Compound & System & Theory & Remark & IR intensity per cell with the field normal to the surface [km/mol] \\
\hline
amorphous SiO$_2$ slab bearing 4.1 OH per square nanometer of surface & band of the O-H stretch of hydrogen-bonded OH bonded to Hf (one mode per cell) at the reacting site before the step O-H* + O-Hf(OH)3* → (O)2Hf(OH)2* + H2O (earlier: HfCl4 binds at O-H and loses Cl as HCl, then H2O replaces the grafted group's Cl with OH, releasing HCl (three times)), 1.5 nm² cell & rev-vdW-DF2 & not checked against measurements; one small patch, and a learned potential made the glass & 68 \\